First-principles data

crystal, symmetry, method, mean Nb-site bond distance (CN = 5) [Å]
monoclinic Nb6C5, No. 12, PBE, 2.220
ordered Hf0.5Zr0.5NbO4, No. 6, PBE, 2.098